magnesium zirconium oxide (Mg2ZrO4) (Pbam, orthorhombic) by DFT (PBEsol) → total (electronic + ionic) dielectric constant 18.9
BiLaLi2S3Se (Pm, monoclinic) by DFT (PBEsol) → conduction-band effective mass 0.39 m_0
ordered Sn0.125Si0.375Ge0.5 (Pm, monoclinic) by DFT (PBEsol) → mean atomic volume 23.0 A^3/atom
ScGaAl2N4 (P-42m), +1% biaxial strain in the (001) plane by DFT (PBEsol) → E(ε) − E(0) 1.333 meV per atom, average in-plane normal stress (+ tensile, − compressive) 1.871 GPa
rubidium cadmium oxide (Rb2CdO2) (I4/mmm, tetragonal) by PET-OMat-S (machine-learned potential) → B0 23 GPa
magnesium beryllium nitride (MgBe2N2) (P-3m1, trigonal) by evGW@r2SCAN → theoretical energy gap 6.32 eV
rubidium thorium gold sulfide (Rb2ThAu2S4) (C2/m, monoclinic) by DFT (PBEsol) → B0 35 GPa
Mo2Se3Te5W2 (Pm, monoclinic) by rVV10 → formation energy per atom -0.22 eV per atom
intermetallic Ti6ZnGa (Pm-3, cubic) by HSEsol → lowest optical-branch frequency at the BZ center (negative for an imaginary mode) 153.6 1/cm
BGaP2 (P3m1, trigonal) by r2SCAN meta-GGA → mean atomic volume 15.8 A^3/atom
barium titanium sulfide (Ba3Ti2S7) (I4/mmm, tetragonal) by PET-OMAD-S (machine-learned potential) (remark: without LO-TO splitting) → highest phonon wavenumber at q = 0 (without LO–TO splitting) 329 1/cm
K3RbPd2H4 (Amm2) by DFT (PBEsol) (remark: doubtful) → mean high-frequency relative permittivity 5.780, long-wavelength refractive index n∞ averaged over polarisation directions 2.404
intermetallic Y4InZn (P4/mmm, tetragonal), on the lattice of Y4AuZn by r2SCAN meta-GGA (remark: without LO-TO splitting) → highest phonon wavenumber at q = 0 (without LO–TO splitting) 153 1/cm
Sr8CoIrAu2 (I4/mmm) by DFT (PBEsol) → B0 29 GPa
intermetallic Nb3W5 (I-4m2, tetragonal) by PET-OMAD-S (machine-learned potential) (remark: without LO-TO splitting) → highest phonon wavenumber at q = 0 (without LO–TO splitting) 246 1/cm
lead cadmium telluride (PbCdTe2) (P3m1, trigonal) by HSE06 hybrid DFT → theoretical minimum direct band gap 1.619 eV